crystal & symmetry & theory & remark & result \\
\hline
monoclinic BaSCl & C2/m & WC & - & E_form -1.96 eV per atom \\
tetragonal La4O3 & I4/mmm & r2SCAN & - & E_form -2.63 eV per atom \\
orthorhombic YScInN3 & Imm2 & PBEsol & - & distance from scandium to the furthest atom in its first coordination sphere 2.347 Å \\
tetragonal IrCuHgGa & I-4m2 & PET-MAD-S 1.6 (machine-learned potential) & doubtful: it relaxed to a cell whose proportions differ from the given one's by over 8% & c44 17.55 GPa; Poisson's ratio (Hill) 0.448; vL (polycrystal) 3.537 km/s; polycrystalline transverse sound velocity 1.084 km/s; Debye characteristic temperature from elastic data 148.4 K \\